* Sn4Ge2SeTe5 in P3m1: PET-OMat-S (machine-learned potential) (remark: without LO-TO splitting) highest-frequency Γ mode without LO–TO splitting 160 cm⁻¹
* TlIn3H4O4 in P1: MACE-MPA-0+D3(BJ) (machine-learned potential) (remark: without LO-TO splitting) highest-frequency Γ mode without LO–TO splitting 4096 cm⁻¹